r2SCAN with HSE06 band edges run on cuprite (Cu2O), point defect Cr_Cu (remark: this method missed its lab check on levels) finished: 0–0 transition energy for electron capture starting from charge state +1 = 1.02 eV, Franck-Condon shift dFC for capture of an electron by a center of charge +1 = 0.07 eV, emission bandwidth at 300 K for electron capture by a center of charge +1 = 0.14 eV
r2SCAN with HSE06 band edges run on Al7BN8 [#8], point defect Sb_Al, ordered alloy, Wyckoff position 4b, coordinated by 4 N at an average distance of 1.90 Å (remark: a charge may not be stable) finished: zero-phonon energy for hole capture at a centre of charge +1 = 2.76 eV, reorganization energy for hole capture by the q = +1 defect = 1.20 eV, average phonon energy ⟨ħω⟩ for hole trapping at a defect of charge +1 = 67 meV, lower-bound estimate of the Huang–Rhys parameter S for hole trapping in charge state +1 = 17.8, classical activation energy for non-radiative capture of a hole by the defect with charge +1 = 0.51 eV, emission FWHM at 300 K for hole capture in charge state +1 = 0.72 eV
DD-RSH-CAM run on h-BN, point defect Si_i (remark: a lower state may be missing; a charge may not be stable; this method missed its lab check on levels) finished: 0–0 transition energy for electron capture starting from charge state +1 = 3.37 eV, Franck-Condon shift dFC for capture of an electron by a center of charge +1 = 1.50 eV, average phonon energy ⟨ħω⟩ for electron trapping at a defect of charge +1 = 61 meV, classical barrier for nonradiative electron capture in the +1 charge state = 0.58 eV, PL peak position for radiative electron capture by the +1 charge state = 1.87 eV, emission bandwidth at 300 K for electron capture by a center of charge +1 = 0.78 eV
DD-RSH-CAM run on alpha-AlF3 [R-3c], interstitial B (remark: a lower state may be missing; this method missed its lab check on levels) finished: zero-phonon energy for hole capture at a centre of charge 0 = 9.60 eV, reorganization energy for hole capture by the q = 0 defect = 2.71 eV, average phonon energy ⟨ħω⟩ for hole trapping at a defect of charge 0 = 102 meV, classical activation energy for non-radiative capture of a hole by the defect with charge 0 = 4.37 eV, PL peak position for radiative hole capture by the 0 charge state = 6.89 eV, emission FWHM at 300 K for hole capture in charge state 0 = 1.26 eV
r2SCAN with HSE06 band edges run on YAl3N4 [#8], point defect Ru_Y, chemically ordered alloy finished: zero-phonon energy for hole capture at a centre of charge 0 = 2.25 eV, reorganization energy for hole capture by the q = 0 defect = 0.58 eV, average phonon energy ⟨ħω⟩ for hole trapping at a defect of charge 0 = 74 meV, lower-bound estimate of the Huang–Rhys parameter S for hole trapping in charge state 0 = 7.9, classical activation energy for non-radiative capture of a hole by the defect with charge 0 = 1.19 eV, emission FWHM at 300 K for hole capture in charge state 0 = 0.52 eV
r2SCAN+rVV10 with HSE06 band edges run on 1T-HfS2, point defect Ta_i (remark: a lower state may be missing) finished: zero-phonon energy for hole capture at a centre of charge +2 = 1.09 eV
DD-RSH-CAM run on beta-SiC, point defect Pd_C finished: zero-phonon energy for hole capture at a centre of charge +1 = 1.83 eV, reorganization energy for hole capture by the q = +1 defect = 0.48 eV, average phonon energy ⟨ħω⟩ for hole trapping at a defect of charge +1 = 59 meV, classical activation energy for non-radiative capture of a hole by the defect with charge +1 = 0.94 eV, PL peak position for radiative hole capture by the +1 charge state = 1.35 eV, emission FWHM at 300 K for hole capture in charge state +1 = 0.44 eV
HSE06 run on 2H-MoS2, point defect Sb_Mo (remark: this method missed its lab check on levels) finished: 0–0 transition energy for electron capture starting from charge state 0 = 1.23 eV, Franck-Condon shift dFC for capture of an electron by a center of charge 0 = 0.05 eV, PL peak position for radiative electron capture by the 0 charge state = 1.17 eV, emission bandwidth at 300 K for electron capture by a center of charge 0 = 0.12 eV
DD-RSH-CAM run on ZnTe, point defect Re_Zn (remark: a charge may not be stable) finished: zero-phonon energy for hole capture at a centre of charge -1 = 2.33 eV, reorganization energy for hole capture by the q = -1 defect = 0.17 eV, average phonon energy ⟨ħω⟩ for hole trapping at a defect of charge -1 = 18 meV, lower-bound estimate of the Huang–Rhys parameter S for hole trapping in charge state -1 = 9.4, classical activation energy for non-radiative capture of a hole by the defect with charge -1 = 6.87 eV, PL peak position for radiative hole capture by the -1 charge state = 2.16 eV
r2SCAN with HSE06 band edges run on B4C [#8], point defect Sn_C, 2a site, CN = 6 (B), d_avg = 1.74 Å finished: zero-phonon energy for hole capture at a centre of charge -2 = 3.33 eV, reorganization energy for hole capture by the q = -2 defect = 0.46 eV, average phonon energy ⟨ħω⟩ for hole trapping at a defect of charge -2 = 78 meV, lower-bound estimate of the Huang–Rhys parameter S for hole trapping in charge state -2 = 5.8, classical activation energy for non-radiative capture of a hole by the defect with charge -2 = 4.53 eV, emission FWHM at 300 K for hole capture in charge state -2 = 0.47 eV
HSE06 run on m-ZrO2, point defect Fe_i (remark: a lower state may be missing; this method missed its lab check on levels) finished: 0–0 transition energy for electron capture starting from charge state +3 = 3.30 eV, Franck-Condon shift dFC for capture of an electron by a center of charge +3 = 1.35 eV, average phonon energy ⟨ħω⟩ for electron trapping at a defect of charge +3 = 80 meV, lower bound to the Huang-Rhys S factor for electron capture at a centre in charge state +3 = 17.0, classical barrier for nonradiative electron capture in the +3 charge state = 0.70 eV, PL peak position for radiative electron capture by the +3 charge state = 1.94 eV
r2SCAN with HSE06 band edges + a polaron self-interaction correction run on HfSiO4 [#141], point defect Y_Hf (remark: this method missed its lab check on levels) finished: 0–0 transition energy for electron capture starting from charge state 0 = 6.38 eV, Franck-Condon shift dFC for capture of an electron by a center of charge 0 = 1.09 eV, average phonon energy ⟨ħω⟩ for electron trapping at a defect of charge 0 = 75 meV, lower bound to the Huang-Rhys S factor for electron capture at a centre in charge state 0 = 14.6, classical barrier for nonradiative electron capture in the 0 charge state = 6.42 eV, emission bandwidth at 300 K for electron capture by a center of charge 0 = 0.71 eV